Computed values

amorphous In-Ga-Zn oxide (In:Ga:Zn = 1:3:6), O atom (bonded to 1 In, 1 Ga and 1 Zn; 2.85 Å from the defect) at an O vacancy holding one H (charge +1; as H on metal; the missing O was bonded to 1 Ga and 3 Zn; nearest metals Ga at 1.7 Å, Zn at 2.1 Å, Zn at 2.4 Å, Zn at 2.8 Å and Zn at 3.3 Å); r²SCAN (remark: such values missed their lab check; a learned potential made the glass); ¹⁷O QCC (C_Q) 5.68 MHz; quadrupolar asymmetry parameter ηQ 0.59
the aqueous oxidation of the Ge-Ge bond of GeH2(GeH3)-GeH3 (a cluster model of germanium) by ClO⁻, 3 further explicit waters, etchant at 1 mol/L, one-step oxidation; ωB97M-V/SMD//B3LYP-D4 (remark: this method missed its lab check; ωB97M-V's barriers for Ge and SiGe are far above those from measured etch rates); Gibbs energy of activation at 25 °C taken as the largest increase from the reactants or any preceding minimum 129.1 kJ mol⁻¹; decadic logarithm of the Eyring–Polanyi rate per bond in s⁻¹ at 25 °C with etchant at 1 mol dm⁻³ -9.8; log10 k_Eyring (second order, per bond, k in L mol⁻¹ s⁻¹, dilute limit, 25 °C) -9.8
Rh(C2H5)(CO)2 adsorbed on Rh(111); RPBE//rev-vdW-DF2 (remark: the same calculation in rev-vdW-DF2 missed its lab check); formation energy relative to Rh(s), CH4(g), H2O(g) and H2(g) 4.94 eV
low-density a-InGaZnO4 (ρ = 4.75 g/cm³), O atom (bonded to 1 In, 1 Ga and 1 Zn; 3.86 Å from the defect) at interstitial H (charge -1; as a hydroxyl; nearest metals Ga at 2.3 Å, Zn at 2.4 Å, In at 2.6 Å, Zn at 2.9 Å and In at 3.0 Å); r²SCAN (remark: such values missed their lab check; a learned potential made the glass; metals trap two of the electrons, and in HSE06 such forms are almost never as stable as charge +1); ¹⁷O QCC (C_Q) 4.70 MHz; quadrupolar asymmetry parameter ηQ 0.33